compound; space group; case; functional; result
Nb3WSe8 (niobium tungsten selenide); Cm, no. 8; two-dimensional crystal, 2 layers thick; vdW-DF2; density of states within about 0.2 eV of the Fermi level 0.577 states/eV per atom
LaRu2GeSi; I4mm, no. 107; (100) surface, t_film = 6.3 Å; HSE12; density of states within about 0.2 eV of the Fermi level 0.395 states/eV per atom
RuCo2Al intermetallic; -; thin film exposing the (110) face, thickness ≈ 8 Å, Pt substituted for the outermost Al; HSE; "density of states within about 0.2 eV of the Fermi level 0.370 states/eV per atom; spin polarisation near the Fermi level -38.01 %; largest spin moment on one atom 2.193 μB"
cerium dicarbide (CeC2); -; thin film exposing the (110) face, thickness ≈ 10 Å, Sr substituted for the outermost Ce; r²SCAN; "density of states within about 0.2 eV of the Fermi level 0.427 states/eV per atom; spin polarisation near the Fermi level 52.25 %; largest spin moment on one atom 0.762 μB"